Calculated properties

compound; symmetry; case; method; result; measured
Bi1 O3 Ru1(11-20) slab; R3c, no. 161; 11.6 Å thick film; GGA-PBE; vacuum work function 4.7 eV; -
ceria (CeO2); Fm-3m; (111) surface, 9.5 Å film; MACE-MPA-0 (machine-learned potential); E_surf 0.6 J m⁻²; CeO2 (Fm-3m): mean surface energy = 1.16 J/m² (surface enthalpy, anhydrous surface, averaged over facets, calorimetry on nanoparticles)
rock-salt HfC; Fm-3m, no. 225; W_Hf defect, W doping level: 6.25%; GGA-PBEsol; "length of lattice vector a 4.584 angstrom; average distance from the dopant site to its 6 nearest neighbors 2.229 angstrom; change in average atomic volume -1.342 %"; -
Co1 Ni1 Si2; -; (110)-oriented film, approximately 9 Å in thickness, {110}-oriented in the parent tetragonal frame, copper in place of the outermost cobalt; GGA-PBEsol; mean density of states in a window of roughly ±0.2 eV centred on EF 0.303 states/eV per atom; -